[hybrid DFT (HSE06)] Ir6CoGa5 (Immm), (001) surface, 19.1 Å film: calculated energy band gap = 0.00 eV